DFT results

With HSE06, we obtain for a vanadium-for-B substitution in zincblende boron nitride (charge +1, spin 1/2, about D2d symmetry, nucleus: B with 4 N at 1.56 to 1.57 Å, 3.62 Å from the atom with the most spin, mean of 2 alike) a ¹¹B quadrupolar coupling constant CQ of -0.13 MHz and a Voronoi spin population of the atom of 0.000 electrons.